Simulation summary

NiPt2Hf (I4/mmm, no. 139) by HISS => calculated E_gap 0.00 eV
MoBiN3 (Ama2, no. 40), ε_[100] = -2%, uniaxial by SCAN => calculated E_gap 0.81 eV
InSeCl7 (P1, no. 1), under an applied pressure of 3 GPa by r2SCAN0 => calculated E_gap 5.05 eV
Ba2TiSnO6 (P4/mmm), +3.6% shear strain between [001] and [110] by PBEsol0 => calculated E_gap 4.89 eV